Calculations on RbNaGe2H6 in Pm with hybrid DFT (HSE06) yield a computed smallest direct gap of 2.997 eV.
Calculations on Y3RuAl3Sn2 in P-62m (cell parameters taken from Sc3RuAl3Sn2) with OFR2 yield a density of states within about 0.2 eV of the Fermi level of 0.361 states/eV per atom.
Calculations on Al4NP2Bi in P-4m2 with DFT (r2SCAN) (remark: without LO-TO splitting) yield a top optical phonon of 491 cm-1.
With DFT (r2SCAN), we obtain for Nb2MoW in Imm2 a volume of 16.7 Å³/atom.
Calculations on CsRb2As in Fm-3m with SG4 yield a lowest optical phonon at the zone centre (negative if imaginary) of 47.80 cm⁻¹ and a birefringence (extraordinary less ordinary index) of 0.000.
Calculations on ZnSiN2 in P3m1 (at p = 9 GPa) with DFT (r2SCAN) yield a change in volume of -4.220 %.
With SevenNet-0 (machine-learned potential), we obtain for In2B2O4SeS in Cm a volume of 18.2 Å³/atom.
Calculations on NbMoS3Se in P3m1 (+1.5% axial strain in the [11-20] direction) with HSE06+D3(BJ) yield a computed band gap of 0.00 eV.
With SOGGA11, we obtain for ZnMoN2 in P63/mmc a lowest optical phonon at the zone centre (negative if imaginary) of 77.53 cm⁻¹.
With hybrid DFT (HSE06), we obtain for RhAu in I4_1/amd a net moment of 0.61 μB/atom.
With DFT (r2SCAN), we obtain for MgSnTe2 in R-3m (at 2 GPa) a change in volume of -3.871 %.
With DFT (r2SCAN), we obtain for MgCd4SSe4 in Imm2 a volume of 27.6 Å³/atom.